hybrid DFT (HSE06) predicts that monoclinic Na₂Mn(AsO₄)(CO₃) [P2₁/m] has a magnitude of the largest Mn magnetic moment within atomic spheres of 3.39 μ_B.